We ran r2SCAN+rVV10 on the reaction WF4* → WF3* + F* (further dissociation; following WF6 → WF5* + F* and then WF5* → WF4* + F*; the grafted W is bonded to four Mo of the surface) on unpassivated Mo(110) surface (1.12 nm² cell) and found that its Bader charge of the reacting Mo atom at the transition state is 0.30 e, its Bader charge of the reacting W atom at the transition state is 1.43 e and its Bader charge of the reacting F atom at the transition state is -0.73 e.